Computed values

| Compound | Method | Result |
|---|---|---|
| Co(CO) adsorbed on Si-terminated CoSi2(111) | rev-vdW-DF2 | shortest interfacial Co–Si bond, adsorbate Co to surface Si 2.29 Å; d_min(Co_ads-Co_surf) 2.60 Å; d(Co–C) in the adsorbate 1.75 Å; d(C–O) in the adsorbate 1.16 Å |
| CoH* on Co/Si-terminated CoSi(100) | rev-vdW-DF2 | shortest interfacial Co–Si bond, adsorbate Co to surface Si 2.16 Å; d_min(Co_ads-Co_surf) 2.54 Å; shortest interfacial H–Co bond, adsorbate H to surface Co 1.62 Å; d(Co–H) in the adsorbate 1.72 Å |